Calculated properties

- adsorbate-free Mo (110) facet, surface Mo atom (bonded to 2 H and 10 Mo; 0.1 Å above the adsorbate-free surface's top heavy atom) beside reacted SiH3(NMe2) (split into C2H6NSi (on Mo) and 3 × H (on Mo)), 0.89 nm⁻² coverage: RPBE ΔSCF on r2SCAN+rVV10 geometries (remark: its lab check passed, but had no case like this; other products may be lower) core-level Mo 3d5/2 binding energy (from the Fermi level, calibrated to one measured line) 227.84 eV, core-level Mo 3d5/2 binding-energy shift (relative to the substrate's own line) -0.05 eV
- amorphous In-Ga-Zn-O (In:Ga:Zn = 3:2:1), O atom (bonded to 3 In and 1 Ga; 3.22 Å from the defect) at interstitial H (charge +1; as a hydroxyl; nearest metals In at 2.6 Å, In at 2.7 Å, In at 2.7 Å, Ga at 2.8 Å and In at 3.0 Å): LAK on r2SCAN geometries (remark: such values missed their lab check; a learned potential made the glass) quadrupole coupling C_Q of ¹⁷O -2.20 MHz